Calculated properties

DFT (PBEsol) predicts that AgAlSiTe₄ (I4̄, no. 82) has a formation energy of -0.18 eV per atom.

DFT (r2SCAN) predicts that SnTeSe (Pmn2₁, no. 31) has a formation energy of -0.14 eV per atom.